Simulation summary

## bare Ru(0001), surface Ru atom (bonded to 9 Ru, and to C of the adsorbate; level with the adsorbate-free surface's top heavy atom; one of 3 alike) beside reacted AlMe2Cl (split into CH3Al (on Ru), CH3 (on Ru) and Cl (on Ru)), coverage 0.99 per nm²
r2SCAN on r2SCAN+rVV10 geometries results
remark: other products may be lower
net Bader charge of the ruthenium atom in the ground state: 0.07 e
Bader charge of Ru with the core hole (hole charge included): -0.21 e